{"formula": "Nb6GaC4", "sg": "Cmcm", "xc": "r2SCAN meta-GGA", "L*": 77, "a* (CIELAB colour)": -1, "CIELAB b*": 3, "CIE 1976 a,b chroma": 3}